DFT results

[OFR2] AlTi in I41/amd, tetragonal (remark: doubtful: it includes the strain energy of another functional's geometry): formation energy = -0.39 eV per atom; vs lab value: AlTi (L10 (γ), P4/mmm): formation enthalpy -75.3 kJ/mol (298 K)